First-principles data

Crystal & Space group & System & Method & Remark & Result \\
\hline
Li/Hf co-doped rocksalt GaN with 4.17% Li and 8.33% Hf on the cation sites & - & stress-free, one quasi-random Ga42Hf4Li2N48 cell & HSE06 on r²SCAN+rVV10 geometries & this method missed its lab check & calculated band gap (counting any defect levels) 2.28 eV \\
α-Al2O3 & R-3c & Ge on Al's site next to Mg on Al's site, charge -1, spin 1/2, about C3 symmetry, nucleus: Al with 6 O at 1.84 to 1.99 Å, 3.5 Å from the atom with the most spin, mean of 3 alike & r²SCAN on HSE06 geometries & this charge is never the stable one; the isotropic part lacks core polarization & isotropic ²⁷Al hyperfine coupling a 6.50 MHz; axial ²⁷Al hyperfine coupling b (A∥ = a + 2b) 0.56 MHz \\
GaP (F-43m) with Cd on 1.56% of the Ga sites (3.9×10²⁰ cm⁻³) & - & periodic array of neutral dopants, at the undoped r2SCAN lattice & r2SCAN meta-GGA & not checked against measurements & mean linear lattice strain if the cell were freed 0.110 %; linear lattice strain per dopant density 2.84 Å³; calculated change in the band gap from the dopants' lattice strain alone 0.006 eV \\
initially bare W(110), then modified (added O: 7.1 per nm²) & - & recoil ejection of W from the surface, kick along the outward normal to the W atom, which has 10 W-W and 2 W-O bonds to the surface and lies 1.15 Å below the highest atom, 0.85 nm² cell at 0 K & r²SCAN molecular dynamics & not checked against measurements; the free atom's calculated spin isn't the real one's & outward kinetic energy left to the W once it has escaped (estimated after a recoil of 14.09 eV) 0.50 eV; outward kinetic energy left to the W once it has escaped (estimated after a recoil of 14.96 eV) 1.30 eV; outward kinetic energy left to the W once it has escaped (estimated after a recoil of 16.22 eV) 2.15 eV \\
OH-terminated α-cristobalite SiO2(101) with 4.9 OH nm⁻² as single silanols & - & reaction O-SiH3* + Me2NNH2 → O-SiH2(NHNMe2)* + H2 (co-reactant's ligand exchange; following O-H* + SiH3(NiPr2) → O-SiH3* + HNiPr2; the grafted Si is bonded to one O of the surface), 1.63 nm² cell & HSE06-D3(BJ)//r²SCAN+rVV10 with a ωB97M-V cluster correction & not checked against measurements & adsorption energy before reaction (negative if bound) -0.93 eV; reaction energy (from the separated reactants to the separated products) -0.82 eV; reaction energy (from the separated reactants to the adsorbed products, before desorption) -0.93 eV; desorption energy of the gaseous product 0.11 eV \\
orthorhombic antipolar ZrO2 (space group No. 61, Pbca) containing lanthanum on 12.5% and molybdenum on 6.25% of its cation sites & - & stress-free, one quasi-random Zr26La4Mo2O64 cell & r²SCAN+rVV10 & not checked against measurements & shortest edge of the pseudocubic cell 5.117 Å; middle edge of the pseudocubic cell 5.154 Å; longest edge of the pseudocubic cell 5.320 Å \\
non-crystalline Ga-Zn oxide of metal composition Ga:Zn = 1:1 & - & O atom (bonded to 1 Ga and 2 Zn; 3.68 Å from the defect) at an O vacancy holding one H (charge -1; as H on metal; the missing O was bonded to 1 Ga and 3 Zn; nearest metals Zn at 1.7 Å, Ga at 1.7 Å, Zn at 1.8 Å, Zn at 2.1 Å and Zn at 3.7 Å) & HSE06 on r²SCAN geometries & such values missed their lab check; a learned potential made the glass; it may ionize in a larger cell; metals trap two of the electrons; the sign means little, as η is near 1 & quadrupole coupling C_Q of ¹⁷O 4.08 MHz \\
gas-phase dissociative electron attachment e⁻ + TaF5(NCMe) → TaF4(NCMe)⁻ (rearranged) + F & - & NCMe: acetonitrile & r²SCAN-D4//ωB97X-D3(BJ) & not checked against measurements & thermochemical threshold energy at 0 K 3.36 eV \\
excess Mg atom in BPSG with B:P:Si = 3:2:14 & - & charge +1, mean over cells' lowest sites & r2SCAN meta-GGA & this method missed its lab check; the glass is a bond-switching model; charge or spin leaves the guest in some cells; an electronic state is unsure & distance from Mg to its nearest atom 1.89 Å \\
amorphous mixed oxide of indium, gallium and zinc in the atomic proportions 2:1:2 & - & In atom (bonded to 4 O at 2.00 to 2.10 Å) (the lower in coupling of 2 such), defect-free, quenched sample 6 & HSE06 on r²SCAN geometries & such values missed their lab check, which had only other elements; a learned potential made the glass & quadrupole coupling C_Q of ¹¹⁵In -263 MHz \\
β-Si3N4(0001) slab with 6.0 NH2 and 6.0 NH surface sites per nm² & - & reaction N-TaCl4* + N2H4 → N-TaCl3(NHNH2)* + HCl (co-reactant's ligand exchange; following N-H* + TaCl5 → N-TaCl4* + HCl; the grafted Ta is bonded to one N of the surface; one surface proton has also moved), 1.50 nm² cell & RPBE//r²SCAN+rVV10 & r2SCAN+rVV10 missed its lab check on barriers; a higher saddle may lie on the way; other bonds change too; the path ends above the lowest product, and the step's own rise may be far lower & overall barrier (largest rise from any state to a later one, desorption included) 1.59 eV \\
gaseous Ni(NMe2)2 & - & name: bis(dimethylamido)nickel & G0W0@ωB97X-D3(BJ)//ωB97X-D3(BJ) & not checked against measurements; a ground state's spin is unsure & binding energy of occupied level 7 (counted from the highest, with levels of like energy grouped) 10.0 eV; binding energy of occupied level 8 (counted from the highest, with levels of like energy grouped) 10.0 eV; binding energy of occupied level 9 (counted from the highest, with levels of like energy grouped) 10.7 eV; binding energy of occupied level 10 (counted from the highest, with levels of like energy grouped) 10.8 eV; binding energy of occupied level 11 (counted from the highest, with levels of like energy grouped) 11.0 eV; binding energy of occupied level 12 (counted from the highest, with levels of like energy grouped) 11.9 eV \\
amorphous In-Ga-Zn oxide (In:Ga:Zn = 2:3:1) & - & In atom (with a share of the trapped electrons; neighbours O at 2.12, 2.15, 2.23 and 2.42 Å; nearest metal In at 2.95 Å; 1.82 Å from the defect) at an O vacancy with one H 3.4 Å away (charge -1; as H on metal; the missing O was bonded to 2 In, 1 Ga and 1 Zn; the metals nearest to the vacant site are In at 1.5 Å, In at 1.8 Å, In at 2.6 Å, In at 2.8 Å and Ga at 3.4 Å) & r2SCAN meta-GGA & such values missed their lab check, which had only other elements; a learned potential made the glass; metals trap two of the electrons, and in HSE06 such forms are almost never as stable as charge +1 & quadrupole coupling C_Q of ¹¹⁵In 237 MHz; field-gradient asymmetry η 0.60 \\
anatase TiO2 co-doped with 1 Pb on Ti and 2 F on O sites per 16 formula units & - & lowest arrangement found, stress-free, space group P-4m2, the ideal anatase cell's axes a ≤ b & DFT-LDA & the same calculation in PBEsol on the r2SCAN+rVV10 structure missed its lab check & optical permittivity along a 6.36; optical permittivity along b 6.36; optical permittivity along c 6.12 \\
ordered Hf0.5Zr0.5O2 & Pc & Zr vacancy adjacent to a W atom occupying a Hf lattice site (VZr–WHf), polar orthorhombic phase, Hf and Zr in alternate (001) planes, charge -1, spin 1/2, about C1 symmetry, nucleus: Zr with 7 O at 2.04 to 2.31 Å, 3.22 Å from the atom with the most spin & r²SCAN on HSE06 geometries & this charge is never the stable one & net spin on the atom (in its Voronoi cell) -0.003 electrons \\
the reaction SiI2OC(CH3)(CHC(CH3)(O))* → SiIOC(CH3)(CHC(CH3)(O))* + I* on Co/Si-terminated CoSi2(110) & - & - & RPBE//rev-vdW-DF2 & - & activation barrier from the adsorbed reactant 0.24 eV \\
Si-N cleavage at SiF2-NH in the silicon nitride ring model SiF2NH(SiH2NH)3 by HF + H3O⁺ (aq) & - & 3 further explicit waters, etchant at 1 mol/L, its parts already together, associative path & ωB97M-V/SMD//B3LYP-D4 & this method missed its lab check & Gibbs energy of the reactant complex relative to the separated reactants (25 °C) 19.2 kJ/mol; Gibbs energy of the first transition state relative to the separated reactants (Si-F forms and 2 H transfers, 25 °C) 33.1 kJ/mol; Gibbs energy of the first intermediate relative to the separated reactants (adduct, 25 °C) -4.4 kJ/mol; Gibbs energy of the second intermediate relative to the separated reactants (adduct, 25 °C) -24.5 kJ/mol; Gibbs energy of the product complex relative to the separated reactants (25 °C) -80.5 kJ/mol \\
o-HfO2 & Pca21 & Ti atom occupying a Hf lattice site (TiHf), charge +2, spin 1, about C1 symmetry, nucleus: O with 2 Hf at 2.17 to 2.28 Å, 1 Ti at 2.25 Å and 1 O at 2.49 Å, with the most spin & DD-PBE0 on HSE06 geometries & a lower, rearranged state exists; the electron may be partly the host's own & isotropic ¹⁷O hyperfine coupling a -22.6 MHz; axial ¹⁷O hyperfine coupling b (A∥ = a + 2b) -62.0 MHz; quadrupole coupling eQVzz/h of ¹⁷O -13.7 MHz; net spin on the atom (in its Voronoi cell) 0.832 electrons \\
NiAl & Pm-3m & dissolved Bi, rich limits set by the pure elements or spontaneous vacancies, ignoring other compounds & optB86b-vdW on r²SCAN geometries & the same calculation in r2SCAN missed its lab check; may not be converged with the cell's size; this route is in doubt & equilibrium activation energy of diffusion by Ni vacancies, from its most stable site (Ni-rich) 5.85 eV; equilibrium activation energy of diffusion by Ni vacancies, from its most stable site (Al-rich) 2.66 eV \\
amorphous In-Zn oxide (In:Zn = 1:5) & - & O atom (bonded to 4 Zn at 1.94 to 2.00 Å), defect-free, quenched sample 6 & r2SCAN meta-GGA & such values missed their lab check; a learned potential made the glass & quadrupole coupling C_Q of ¹⁷O 1.49 MHz; field-gradient asymmetry η 0.80 \\
2H-AlN & - & Si atom occupying an Al lattice site adjacent to a B atom occupying an Al lattice site (SiAl–BAl), charge 0, C1 symmetry, local vibrational mode: the 2nd highest of 3, mostly of atoms other than the defect's B and Si, in a phonon gap & r2SCAN meta-GGA & its lab check passed, but had no case like this & isotope shift of the harmonic wavenumber (¹⁰B in place of ¹¹B at the defect's B) 1.4 cm-1 \\
3C-SiC & - & Fe atom occupying a Si lattice site (FeSi), charge +2, 2 unpaired electrons, no free-carrier scattering, 1e20 defects/cm³ & r²SCAN + T-matrix and Boltzmann transport & this method missed its lab check on dopants that give free carriers; the defect's scattering is probably a little low; leaves out scattering by the defect's spin or reorientation & mean phonon-defect scattering rate (2 THz) 0.18 ns⁻¹; mean phonon-defect scattering rate (3 THz) 1.0 ns⁻¹; mean phonon-defect scattering rate (4 THz) 4.0 ns⁻¹; mean phonon-defect scattering rate (6 THz) 76 ns⁻¹; mean phonon-defect scattering rate (8 THz) 130 ns⁻¹; mean phonon-defect scattering rate (12 THz) 88 ns⁻¹ \\
cluster of 5 Pt atoms on the bare RuO2(110) surface & - & lowest form found, unreacted with the surface & RPBE & the same calculation in r2SCAN+rVV10 missed its lab check; the slab's magnetism may be an artefact & binding energy per atom against isolated adatoms (positive if bound) 1.18 eV; energy to detach one atom as an isolated adatom 1.89 eV; energy per atom relative to the bulk metal 1.04 eV; binding energy per atom against free atoms (positive if bound) 3.79 eV; energy to split into adsorbed clusters of 3 and 2 atoms 2.36 eV \\
W interstitial inside the layer of free-standing monolayer 2H-MoS2 & - & - & rev-vdW-DF2 & - & most stable charge with Fermi level in mid gap 0.00 e \\